Calculated properties

Compound & Case & Functional & Average DOS within approximately ±0.2 eV of the Fermi level [states/eV per atom] & Mean Fermi velocity ⟨vF⟩ [10⁵ m/s] \\
\hline
NaTl-type LiGa & at the lattice parameters of LiAl & DFT (PBEsol) & 0.193 & 5.919 \\